DFT results

We ran DFT-r2SCAN on Na₃HgF₆ (space group R3) and found that its μ_0M is 0.082 T and its spin polarisation P(E_F) is -100 %. We ran DFT-r2SCAN on Y₂Co₃Ga (space group P6₃/mmc) and found that its μ_0M is 0.47 T and its spin polarisation P(E_F) is -57 %.